DFT results

r²SCAN predicts that Ge replacing Al in cubic aluminium arsenide (lowest-energy configuration for each charge state) (remark: not checked against measurements) has an isotropic principal value of the elastic dipole (positive if it expands the crystal) (charge 0) of 2.4 eV. RPBE predicts that Sn replacing Ni in B2 nickel monoaluminide (space group Pm-3m, no. 221) (remark: not checked against measurements) has an isotropic principal value of the elastic dipole (positive if it expands the crystal) of 14.8 eV. RPBE gives a substitutional S atom in 3C-elemental silver (remark: the same calculation in PBEsol missed its lab check) an isotropic principal value of the elastic dipole (positive if it expands the crystal) of 0.2 eV. r²SCAN predicts that interstitial Zn in diamond cubic Si (space group Fd-3m) (in its lowest form at each charge) has an isotropic principal value of the elastic dipole (positive if it expands the crystal) (charge +1, Fermi level at the valence band top) of 6.2 eV. DD-r2SCAN predicts that a substitutional Ti atom in diamond-cubic germanium (space group Fd-3m, no. 227) (lowest-energy configuration for each charge state) has an isotropic principal value of the elastic dipole (positive if it expands the crystal) (charge 0) of 3.5 eV. PBEsol gives In on Co's site in Co (space group Fm-3m) (remark: the same calculation in RPBE missed its lab check) an isotropic principal value of the elastic dipole (positive if it expands the crystal) of 12.5 eV. RPBE predicts that Ru on Zr's site in rock-salt ZrN (space group Fm-3m) (remark: not checked against measurements) has an isotropic principal value of the elastic dipole (positive if it expands the crystal) of -5.5 eV. PBEsol predicts that Zr on Al's site in Al (space group Fm-3m) (remark: this method missed its lab check) has an isotropic principal value of the elastic dipole (positive if it expands the crystal) of 3.8 eV. DD-r2SCAN gives a substitutional In atom in cubic diamond (carbon) (lowest-energy configuration for each charge state) an isotropic principal value of the elastic dipole (positive if it expands the crystal) (charge -1, Fermi level at the valence band top) of 48.4 eV. r²SCAN predicts that Ta replacing Ti in osbornite (titanium mononitride) (remark: not checked against measurements) has an isotropic principal value of the elastic dipole (positive if it expands the crystal) of 5.1 eV. HSE06 predicts that Si replacing As in cubic boron monoarsenide (space group F-43m, no. 216) (lowest-energy configuration for each charge state) (remark: not checked against measurements) has an isotropic principal value of the elastic dipole (positive if it expands the crystal) (charge -1, Fermi level at the valence band top) of -1.8 eV. DD-r2SCAN gives Li replacing Ga in zinc-blende gallium(III) arsenide (space group F-43m, no. 216) (lowest-energy configuration for each charge state) an isotropic principal value of the elastic dipole (positive if it expands the crystal) (charge -2, Fermi level at the valence band top) of 0.1 eV.